WC run on Ga2La2LiZn in P-6m2, no. 187 finished: DOS within ~0.2 eV of EF = 1.243 states/eV per atom
DFT-LDA run on BiCaMn2Sb in P3m1, no. 156, +0.8% uniaxial strain along [11-20] (remark: doubtful) finished: DOS within ~0.2 eV of EF = 0.499 states/eV per atom
DFT-LDA run on Sc2SeTe2 in R-3m, no. 166 finished: DOS within ~0.2 eV of EF = 0.143 states/eV per atom, Voigt–Reuss–Hill shear modulus = 25.18 GPa, Young's modulus (Voigt–Reuss–Hill average) = 61.23 GPa, c11 = 89.03 GPa, c12 = 18.47 GPa, c13 = 15.71 GPa
rev-vdW-DF2 run on Mo2N in R-3m finished: DOS within ~0.2 eV of EF = 0.581 states/eV per atom, Fermi-surface average of vF = 4.023 10⁵ m/s